{"formula": "Fe2B3", "sg": "P6_3/mmc", "xc": "DFT-r2SCAN", "elastic modulus c11 [GPa]": 418, "elastic modulus c12 [GPa]": 218, "elastic modulus c13 [GPa]": 161, "elastic modulus c33 [GPa]": 746, "elastic modulus c44 [GPa]": 253}
{"formula": "EuCuP", "sg": "P6_3/mmc", "xc": "DFT-r2SCAN", "bulk modulus B [GPa]": 80}
{"formula": "YbCu2", "sg": "Imma", "xc": "DFT-r2SCAN", "remark": "metallic, and in good metals electrons carry most of the heat", "bulk-to-shear modulus ratio": 2.35, "speed of longitudinal sound waves [km s⁻¹]": 3.58, "S-wave velocity V_S [km s⁻¹]": 1.86, "average sound velocity [km s⁻¹]": 2.08, "characteristic Debye temperature Θ [K]": 240, "κ_L,min [W m-1 K-1]": 0.61}
{"formula": "Ra2CeNbO6", "sg": "C2/m", "xc": "r2SCAN+U", "J_s [T]": 0.070}
{"formula": "ScZrCu2", "sg": "Cmcm", "xc": "DFT-r2SCAN", "n(Sc 3d) per atom summed over filled states": 2.0, "occupied Sc 3d band center relative to the Fermi level [eV]": -1.78, "n(Zr 4d) per atom summed over filled states": 3.2, "occupied Zr 4d band center relative to the Fermi level [eV]": -1.87, "n(Cu 3d) per atom summed over filled states": 9.6, "occupied Cu 3d band center relative to the Fermi level [eV]": -3.50}
{"formula": "BiCrNbO6", "sg": "Cmm2", "xc": "r2SCAN+U", "ΔH_f [eV per atom]": -2.17}
{"formula": "C16H14O4", "sg": "P-1", "xc": "r2SCAN+rVV10", "splitting of the top two valence bands [eV]": 0.09}
{"formula": "NbV", "sg": "Pm-3m", "xc": "DFT-r2SCAN", "bare intraband plasma frequency ħω_p [eV]": 6.60, "lowest volume plasmon energy E_p [eV]": 10.60, "total solar absorptance of an opaque surface [%]": 35, "luminous transmittance T_lum for a 10 nm thin film [%]": 18, "mean interband ε″ (800–2500 nm)": 40}